Simulation summary

## manganese cluster (n = 6) on a bare monoclinic-phase HfO2(-111) substrate, minimum-energy configuration found, non-reacted with the surface
rev-vdW-DF2 results
remark: the same calculation in r2SCAN+rVV10 missed its lab check; rests on an intact structure that is metastable against reacting with the surface; the program warned about an electronic state; a cluster changed between flat and heaped in this method; the flat form isn't level
E_b/n relative to isolated adatoms (positive = attractive): 1.06 eV
E_(N−1) + E_1 − E_N (adsorbed clusters and isolated adatom): 1.68 eV

## 6-atom Cu cluster on bare Si0.5Ge0.5(100), with buckled dimers (p(2×2)), minimum-energy configuration found, non-reacted with the surface
HSE06+D3(BJ)//r2SCAN+rVV10 results
remark: the same calculation in r2SCAN+rVV10 missed its lab check; the program warned about an electronic state
E_b/n relative to isolated adatoms (positive = attractive): 0.48 eV
average binding energy per atom of the supported cluster, free-atom reference (positive = bound): 3.03 eV
E_frag (4 + 2 atoms, fragments adsorbed): 0.19 eV

## 5-atom Al cluster supported on α-cristobalite SiO2(101) with a single-silanol density of 4.9 nm⁻², minimum-energy configuration found, non-reacted with the surface
r2SCAN+rVV10 results
remark: this method missed its lab check; rests on an intact structure that is metastable against reacting with the surface
E_b/n relative to isolated adatoms (positive = attractive): 1.38 eV
formation energy per atom with respect to bulk metal: 1.64 eV
average binding energy per atom of the supported cluster, free-atom reference (positive = bound): 2.10 eV
E_frag (3 + 2 atoms, fragments adsorbed): 2.67 eV

## Cu 4-atom cluster on dimerized Si(100)-(2×1) carrying a single Cl on every dimer atom, minimum-energy configuration found, non-reacted with the surface
HSE06+D3(BJ)//r2SCAN+rVV10 results
remark: the same calculation in r2SCAN+rVV10 missed its lab check; an atom lies within the surface; rests on an intact structure that is metastable against reacting with the surface
E_b/n relative to isolated adatoms (positive = attractive): 0.56 eV
average binding energy per atom of the supported cluster, free-atom reference (positive = bound): 2.36 eV
E_frag (2 + 2 atoms, fragments adsorbed): 1.13 eV

## supported Mo_3 cluster on bare TiN(111), Ti-terminated, minimum-energy configuration found, non-reacted with the surface
GGA-PBEsol results
remark: the same calculation in r2SCAN+rVV10 missed its lab check; includes a change of the slab's own moment; the program warned about an electronic state; the slab's magnetism may be an artefact
E_b/n relative to isolated adatoms (positive = attractive): 0.84 eV
E_(N−1) + E_1 − E_N (adsorbed clusters and isolated adatom): 0.94 eV

## a 6-atom Ni cluster on Cu(111), lowest form found, unreacted with the surface
RPBE results
remark: the same calculation in r2SCAN+rVV10 missed its lab check
E_b/n relative to isolated adatoms (positive = attractive): 0.70 eV
E_(N−1) + E_1 − E_N (adsorbed clusters and isolated adatom): 1.04 eV
formation energy per atom with respect to bulk metal: 0.85 eV
average binding energy per atom of the supported cluster, free-atom reference (positive = bound): 3.28 eV
E_frag (4 + 2 atoms, fragments adsorbed): 1.44 eV
E_frag (3 + 3 atoms, fragments adsorbed): 1.22 eV

## silver cluster (n = 6) on a bare MgO(100) substrate, minimum-energy configuration found, non-reacted with the surface
GGA-PBEsol results
remark: the same calculation in r2SCAN+rVV10 missed its lab check
E_b/n relative to isolated adatoms (positive = attractive): 1.29 eV
E_(N−1) + E_1 − E_N (adsorbed clusters and isolated adatom): 2.01 eV
formation energy per atom with respect to bulk metal: 1.17 eV
average binding energy per atom of the supported cluster, free-atom reference (positive = bound): 1.91 eV
E_frag (4 + 2 atoms, fragments adsorbed): 1.74 eV
E_frag (3 + 3 atoms, fragments adsorbed): 2.58 eV

## rhodium cluster (n = 5) on a bare RuO2(110) substrate, minimum-energy configuration found, non-reacted with the surface
r2SCAN+rVV10 results
remark: this method missed its lab check; the slab's magnetism may be an artefact
E_b/n relative to isolated adatoms (positive = attractive): 1.17 eV
E_(N−1) + E_1 − E_N (adsorbed clusters and isolated adatom): 1.67 eV
formation energy per atom with respect to bulk metal: 1.37 eV
average binding energy per atom of the supported cluster, free-atom reference (positive = bound): 4.41 eV
E_frag (3 + 2 atoms, fragments adsorbed): 2.37 eV